Computed values

Crystal & Space group & System & Functional & Au magnetic moment at the saddle point [μB] & Relaxation volume at the saddle point [Å³] & Shortest Au-Al interatomic distance at the saddle point [Å] & Shortest Au-Nb interatomic distance at the saddle point [Å] \\
\hline
NbAl3 & I4/mmm & Au migration by the vacancy mechanism, on Al's site, paired with a vacancy of Al & r2SCAN & 0 & 5.2 & 2.42 & 2.73 \\